Relaxed structures from a DFT study of the ligand transfer F* + Si(CH3)3(NMe2) → NMe2* + SiF(CH3)3, which hands NMe2 to a top Hf atom (originally bonded to 6 F) on amorphous HfF4

They can include metastable forms and reference structures, such as a clean host or a free molecule. Learned potentials proposed many of the starting structures, and made any amorphous part.

A slab (C5F84H15Hf21NSi), relaxed in r2SCAN+rVV10 with the first 41 atoms held:
127
Lattice="11.8 0 0 0 11.8 0 0 0 27.5" pbc="T T F"
F 5.717 9.584 6
F 1.492 7.548 6.907
F 9.397 2.659 7.144
F 1.214 11.111 7.293
F 5.964 4.958 7.647
F 2.848 3.16 7.697
F 9.274 11.02 7.718
F 5.382 11.571 7.737
F 3.58 6.214 7.822
F 3.494 8.928 7.803
Hf 5.394 9.531 7.841
F 5.854 7.575 8.051
F 11.416 1.073 8.326
F 5.754 2.096 8.572
F 0.294 3.442 8.555
F 7.288 9.639 8.612
F 8.407 6.707 8.658
Hf 2.073 7.484 8.687
Hf 10.201 2.698 8.822
F 10.072 4.825 8.817
F 11.653 7.276 8.796
F 3.118 0.094 8.944
F 1.584 5.478 9.087
Hf 5.205 5.897 9.073
Hf 1.021 11.507 9.11
F 1.482 9.423 9.271
Hf 2.189 3.504 9.42
Hf 8.826 10.73 9.517
Hf 5.036 0.693 9.615
F 9.318 0.978 9.594
F 9.474 8.8 9.646
Hf 9.971 6.732 9.745
F 4.931 10.3 9.732
F 11.016 10.793 9.744
F 8.427 3.249 9.844
F 3.878 7.447 9.807
F 1.375 1.622 9.867
F 7.02 11.754 9.894
F 3.743 4.77 10.005
F 3.712 2.307 10.123
F 6.196 4.356 10.172
F 6.261 6.852 10.547
F 10.865 2.745 10.867
F 1.652 7.359 10.863
F 10.901 5.307 10.987
F 1.704 11.211 11.123
F 6.027 1.935 11.172
F 1.323 3.746 11.308
F 8.669 6.661 11.331
F 11.067 7.733 11.271
F 4.129 0.243 11.479
Hf 7.351 3.418 11.546
F 7.365 8.936 11.544
F 9.02 11.049 11.593
F 8.407 1.656 12.021
F 11.303 0.341 12.126
F 9.155 4.076 12.217
F 6.885 5.199 12.393
Hf 11.366 3.977 12.469
Hf 6.98 7.31 12.503
F 2.275 9.225 12.513
F 0.726 5.679 12.712
F 4.934 7.18 12.671
Hf 0.794 7.738 12.656
F 11.508 9.509 12.84
Hf 2.849 11.155 12.782
F 4.608 10.113 12.877
Hf 9.681 0.494 13.106
F 2.386 1.359 13.085
F 4.208 4.484 13.317
F 10.569 2.349 13.431
F 6.803 2.974 13.508
F 2.515 6.931 13.598
F 10.95 7.195 13.731
F 4.635 1.541 13.812
F 1.174 3.403 13.761
F 8.497 7.137 13.853
F 6.645 8.857 13.962
F 9.444 10.452 14.028
F 1.231 11.06 14.05
F 6.553 11.566 13.978
F 10.592 4.802 14.139
Hf 3.116 2.922 14.335
Hf 4.189 6.295 14.537
F 6.175 6.307 14.489
F 8.394 1.251 14.615
F 0.963 8.562 14.693
F 10.914 0.27 14.804
F 3.535 11.039 14.781
F 4.215 8.413 14.878
Hf 5.373 10.117 14.897
Hf 11.374 10.052 14.89
Hf 6.402 1.673 15.047
F 2.852 4.763 15.222
Hf 9.866 6.408 15.359
F 4.964 3.134 15.48
F 8.492 5.078 15.527
F 10.142 8.546 15.585
F 2.554 1.998 15.858
F 5.473 0.165 16.048
F 11.524 6.033 16.218
F 4.365 6.385 16.417
F 6.029 9.504 16.562
F 7.141 2.207 16.692
H 7.265 7.264 16.704
F 0.069 10.329 16.692
H 9.682 3.493 16.993
H 6.639 4.836 17.009
H 8.319 8.665 17.012
C 7.997 7.696 17.388
N 9.171 6.792 17.529
H 10.611 8.344 17.784
C 9.84 3.889 17.995
H 10.881 4.21 18.082
C 6.865 4.906 18.07
C 10.222 7.485 18.327
H 7.499 7.862 18.348
Si 8.652 5.252 18.424
H 6.61 3.946 18.523
H 6.214 5.663 18.51
H 11.046 6.801 18.521
H 9.689 3.067 18.7
H 9.807 7.835 19.274
C 8.788 5.616 20.255
H 9.814 5.724 20.606
H 8.227 6.504 20.554
H 8.346 4.768 20.786

A slab (C5F84H15Hf21NSi), relaxed in r2SCAN+rVV10 with the first 41 atoms held:
127
Lattice="11.8 0 0 0 11.8 0 0 0 27.5" pbc="T T F"
F 5.717 9.584 6
F 1.492 7.548 6.907
F 9.397 2.659 7.144
F 1.214 11.111 7.293
F 5.964 4.958 7.647
F 2.848 3.16 7.697
F 9.274 11.02 7.718
F 5.382 11.571 7.737
F 3.58 6.214 7.822
F 3.494 8.928 7.803
Hf 5.394 9.531 7.841
F 5.854 7.575 8.051
F 11.416 1.073 8.326
F 5.754 2.096 8.572
F 0.294 3.442 8.555
F 7.288 9.639 8.612
F 8.407 6.707 8.658
Hf 2.073 7.484 8.687
Hf 10.201 2.698 8.822
F 10.072 4.825 8.817
F 11.653 7.276 8.796
F 3.118 0.094 8.944
F 1.584 5.478 9.087
Hf 5.205 5.897 9.073
Hf 1.021 11.507 9.11
F 1.482 9.423 9.271
Hf 2.189 3.504 9.42
Hf 8.826 10.73 9.517
Hf 5.036 0.693 9.615
F 9.318 0.978 9.594
F 9.474 8.8 9.646
Hf 9.971 6.732 9.745
F 4.931 10.3 9.732
F 11.016 10.793 9.744
F 8.427 3.249 9.844
F 3.878 7.447 9.807
F 1.375 1.622 9.867
F 7.02 11.754 9.894
F 3.743 4.77 10.005
F 3.712 2.307 10.123
F 6.196 4.356 10.172
F 6.261 6.852 10.548
F 10.864 2.746 10.867
F 1.654 7.359 10.863
F 10.9 5.307 10.987
F 1.705 11.21 11.124
F 6.027 1.935 11.172
F 1.322 3.747 11.307
F 8.669 6.662 11.332
F 11.069 7.734 11.267
F 4.13 0.242 11.48
Hf 7.351 3.418 11.546
F 7.364 8.935 11.548
F 9.02 11.049 11.592
F 8.406 1.656 12.021
F 11.302 0.342 12.125
F 9.155 4.076 12.218
F 6.884 5.198 12.393
Hf 11.366 3.977 12.469
Hf 6.978 7.308 12.506
F 2.277 9.225 12.514
F 0.727 5.679 12.712
F 4.933 7.179 12.672
Hf 0.794 7.738 12.655
F 11.51 9.511 12.837
Hf 2.85 11.155 12.783
F 4.61 10.113 12.88
Hf 9.681 0.495 13.105
F 2.385 1.359 13.084
F 4.207 4.483 13.32
F 10.568 2.35 13.431
F 6.8 2.973 13.508
F 2.515 6.931 13.601
F 10.947 7.197 13.723
F 4.632 1.538 13.814
F 1.172 3.403 13.761
F 8.495 7.133 13.856
F 6.645 8.855 13.965
F 9.445 10.453 14.025
F 1.231 11.062 14.048
F 6.553 11.563 13.981
F 10.591 4.803 14.138
Hf 3.114 2.921 14.337
Hf 4.189 6.291 14.539
F 6.175 6.304 14.489
F 8.393 1.252 14.613
F 0.96 8.563 14.691
F 10.914 0.272 14.803
F 3.534 11.034 14.783
F 4.216 8.41 14.883
Hf 5.373 10.114 14.9
Hf 11.374 10.054 14.887
Hf 6.401 1.672 15.047
F 2.848 4.76 15.225
Hf 9.87 6.412 15.357
F 4.961 3.132 15.481
F 8.5 5.08 15.541
F 10.141 8.549 15.58
F 2.549 1.996 15.859
F 5.471 0.164 16.05
F 11.537 6.046 16.203
F 4.368 6.375 16.418
F 6.035 9.503 16.563
F 7.139 2.206 16.692
H 7.276 7.257 16.72
F 0.068 10.329 16.689
H 9.712 3.487 17.003
H 6.665 4.832 17.037
H 8.325 8.664 17.017
C 8.01 7.694 17.398
N 9.191 6.798 17.532
H 10.622 8.359 17.775
C 9.888 3.902 17.996
H 10.926 4.239 18.051
C 6.902 4.899 18.095
C 10.244 7.498 18.321
Si 8.691 5.255 18.433
H 7.519 7.86 18.361
H 6.654 3.935 18.547
H 6.253 5.652 18.546
H 11.074 6.819 18.509
H 9.77 3.09 18.718
H 9.835 7.846 19.272
C 8.84 5.622 20.262
H 9.869 5.738 20.604
H 8.274 6.505 20.566
H 8.41 4.77 20.798

A slab (C2F83H6Hf21N), relaxed in r2SCAN+rVV10 with the first 41 atoms held:
113
Lattice="11.8 0 0 0 11.8 0 0 0 27.5" pbc="T T F"
F 5.717 9.584 6
F 1.492 7.548 6.907
F 9.397 2.659 7.144
F 1.214 11.111 7.293
F 5.964 4.958 7.647
F 2.848 3.16 7.697
F 9.274 11.02 7.718
F 5.382 11.571 7.737
F 3.58 6.214 7.822
F 3.494 8.928 7.803
Hf 5.394 9.531 7.841
F 5.854 7.575 8.051
F 11.416 1.073 8.326
F 5.754 2.096 8.572
F 0.294 3.442 8.555
F 7.288 9.639 8.612
F 8.407 6.707 8.658
Hf 2.073 7.484 8.687
Hf 10.201 2.698 8.822
F 10.072 4.825 8.817
F 11.653 7.276 8.796
F 3.118 0.094 8.944
F 1.584 5.478 9.087
Hf 5.205 5.897 9.073
Hf 1.021 11.507 9.11
F 1.482 9.423 9.271
Hf 2.189 3.504 9.42
Hf 8.826 10.73 9.517
Hf 5.036 0.693 9.615
F 9.318 0.978 9.594
F 9.474 8.8 9.646
Hf 9.971 6.732 9.745
F 4.931 10.3 9.732
F 11.016 10.793 9.744
F 8.427 3.249 9.844
F 3.878 7.447 9.807
F 1.375 1.622 9.867
F 7.02 11.754 9.894
F 3.743 4.77 10.005
F 3.712 2.307 10.123
F 6.196 4.356 10.172
F 6.269 6.848 10.533
F 10.862 2.756 10.876
F 1.658 7.336 10.859
F 10.911 5.316 10.99
F 1.709 11.218 11.13
F 6.025 1.935 11.171
F 1.303 3.773 11.31
F 8.676 6.641 11.319
F 11.079 7.751 11.258
F 4.135 0.247 11.477
Hf 7.345 3.415 11.544
F 7.396 8.923 11.506
F 9.019 11.051 11.6
F 8.407 1.659 12.027
F 11.287 0.372 12.138
F 9.153 4.086 12.219
F 6.88 5.192 12.386
Hf 11.342 3.982 12.477
Hf 6.987 7.311 12.489
F 2.294 9.231 12.497
Hf 0.808 7.759 12.636
F 4.942 7.181 12.658
F 0.674 5.691 12.775
F 11.546 9.541 12.831
Hf 2.869 11.159 12.79
F 4.621 10.116 12.87
Hf 9.665 0.488 13.123
F 2.372 1.368 13.06
F 4.186 4.471 13.299
F 10.53 2.369 13.452
F 6.792 2.97 13.508
F 2.524 6.934 13.562
F 10.938 7.276 13.703
F 4.613 1.521 13.812
F 1.12 3.392 13.761
F 8.482 7.095 13.822
F 6.658 8.859 13.905
F 9.465 10.426 14.039
F 6.55 11.57 13.964
F 1.249 11.065 14.059
F 10.503 4.837 14.183
Hf 3.093 2.916 14.318
Hf 4.19 6.287 14.526
F 6.159 6.273 14.487
F 8.379 1.242 14.63
F 0.977 8.556 14.682
F 10.917 0.269 14.804
F 3.561 11.027 14.785
F 4.243 8.408 14.878
Hf 5.413 10.1 14.897
Hf 11.393 10.057 14.897
Hf 6.379 1.678 15.056
F 2.795 4.761 15.179
Hf 9.96 6.468 15.361
F 4.906 3.128 15.464
F 10.186 8.537 15.707
F 2.492 2.007 15.836
F 5.502 0.15 16.064
F 8.468 5.587 16.125
F 4.259 6.377 16.406
F 6.209 9.476 16.485
F 7.11 2.326 16.652
H 10.523 4.141 16.714
N 11.366 6.097 16.712
F 0.174 10.371 16.658
H 0.481 4.198 16.915
H 1.609 6.441 17.121
H 0.593 7.896 17.091
C 11.342 4.705 17.17
C 0.621 6.845 17.372
H 11.204 4.658 18.256
H 0.506 6.782 18.46

A slab (C5F84H15Hf21NSi), relaxed in r2SCAN+rVV10 with the first 41 atoms held:
127
Lattice="11.8 0 0 0 11.8 0 0 0 27.5" pbc="T T F"
F 5.717 9.584 6
F 1.492 7.548 6.907
F 9.397 2.659 7.144
F 1.214 11.111 7.293
F 5.964 4.958 7.647
F 2.848 3.16 7.697
F 9.274 11.02 7.718
F 5.382 11.571 7.737
F 3.58 6.214 7.822
F 3.494 8.928 7.803
Hf 5.394 9.531 7.841
F 5.854 7.575 8.051
F 11.416 1.073 8.326
F 5.754 2.096 8.572
F 0.294 3.442 8.555
F 7.288 9.639 8.612
F 8.407 6.707 8.658
Hf 2.073 7.484 8.687
Hf 10.201 2.698 8.822
F 10.072 4.825 8.817
F 11.653 7.276 8.796
F 3.118 0.094 8.944
F 1.584 5.478 9.087
Hf 5.205 5.897 9.073
Hf 1.021 11.507 9.11
F 1.482 9.423 9.271
Hf 2.189 3.504 9.42
Hf 8.826 10.73 9.517
Hf 5.036 0.693 9.615
F 9.318 0.978 9.594
F 9.474 8.8 9.646
Hf 9.971 6.732 9.745
F 4.931 10.3 9.732
F 11.016 10.793 9.744
F 8.427 3.249 9.844
F 3.878 7.447 9.807
F 1.375 1.622 9.867
F 7.02 11.754 9.894
F 3.743 4.77 10.005
F 3.712 2.307 10.123
F 6.196 4.356 10.172
F 6.267 6.859 10.529
F 10.861 2.748 10.869
F 1.655 7.365 10.865
F 10.906 5.312 10.991
F 1.704 11.217 11.131
F 6.033 1.944 11.173
F 1.325 3.74 11.308
F 8.672 6.663 11.329
F 11.07 7.743 11.258
F 4.127 0.243 11.488
Hf 7.358 3.427 11.548
F 7.376 8.942 11.489
F 9.021 11.065 11.593
F 8.409 1.67 12.035
F 11.3 0.342 12.14
F 9.165 4.091 12.238
F 6.887 5.212 12.375
Hf 11.375 3.979 12.47
Hf 6.969 7.327 12.469
F 2.261 9.227 12.519
F 4.921 7.198 12.644
F 0.752 5.681 12.702
Hf 0.783 7.739 12.656
F 11.49 9.508 12.847
Hf 2.844 11.151 12.797
F 4.602 10.106 12.88
Hf 9.678 0.503 13.117
F 2.388 1.351 13.113
F 4.209 4.498 13.309
F 10.574 2.356 13.438
F 6.799 2.995 13.508
F 2.519 6.963 13.616
F 10.921 7.173 13.691
F 4.641 1.562 13.827
F 1.179 3.401 13.756
F 8.477 7.157 13.834
F 6.655 8.887 13.886
F 6.55 11.603 13.945
F 9.418 10.468 14.029
F 1.237 11.031 14.079
F 10.681 4.798 14.173
Hf 3.116 2.937 14.341
F 6.183 6.331 14.441
Hf 4.199 6.303 14.52
F 8.39 1.273 14.644
F 0.922 8.539 14.698
F 10.915 0.26 14.807
F 3.572 11.054 14.79
F 4.271 8.422 14.914
Hf 11.341 10.033 14.901
Hf 5.421 10.135 14.878
Hf 6.402 1.711 15.055
F 2.839 4.787 15.204
Hf 9.812 6.392 15.31
F 8.521 4.973 15.376
F 4.948 3.169 15.478
F 10.076 8.538 15.539
F 2.543 2.035 15.875
F 5.527 0.167 16.057
F 11.471 6.2 16.242
F 4.422 6.342 16.398
F 6.263 9.51 16.461
H 7.094 7.194 16.599
F 7.086 2.318 16.701
F 0.019 10.297 16.708
H 10.711 3.881 16.88
H 7.203 5.517 17.149
H 9.072 3.347 17.298
C 7.483 6.54 17.38
N 8.974 6.677 17.463
H 8.682 8.776 17.525
C 9.984 3.793 17.689
H 10.309 8.25 18.011
C 9.249 8.015 18.062
H 7.027 6.845 18.324
H 10.412 3.098 18.419
Si 9.676 5.385 18.592
H 0.169 6.341 18.582
H 8.925 8.032 19.108
C 11.245 6.047 19.34
H 7.514 4.61 19.576
C 8.418 5.099 19.941
H 11.694 5.245 19.933
H 11.073 6.891 20.011
H 8.128 6.015 20.461
H 8.871 4.437 20.684
